Simulation summary

We ran LAK on r2SCAN geometries on an O atom (bonded to 1 In and 3 Zn; 3.21 Å from the defect) at an O vacancy holding two H (charge +2; as one H on metal and a hydroxyl; the missing O was bonded to 4 Zn; nearest metals Zn at 1.9 Å, Zn at 2.0 Å, Zn at 2.2 Å, Zn at 2.4 Å and Zn at 2.7 Å) in amorphous InZnO_x (In/Zn = 1/5) (remark: such values missed their lab check; a learned potential made the glass) and found that its ¹⁷O quadrupole coupling constant (C_Q) is -1.70 MHz.

When an O atom (bonded to 3 In; 3.08 Å from the defect) at an O vacancy holding one H (charge +1; as H on metal; the missing O was bonded to 3 In and 1 Ga; nearest metals Ga at 1.9 Å, In at 2.1 Å, In at 2.3 Å, In at 2.7 Å and In at 3.6 Å) in amorphous InGaO_x (In/Ga = 1/2) is calculated with r²SCAN (remark: such values missed their lab check; a learned potential made the glass), the ¹⁷O quadrupole coupling constant (C_Q) is 5.38 MHz and the electric field gradient asymmetry parameter is 0.40.